| compound | system | theory | remark | segregation energy from the same sort of site in bulk NiSi (negative if bound) (most stable site) [eV] |
|---|---|---|---|---|
| (011)-twinned MnP-type NiSi with Si replaced by C at the twin boundary | 1.51 solute atoms per nm² | r2SCAN | not checked against measurements | -0.35 |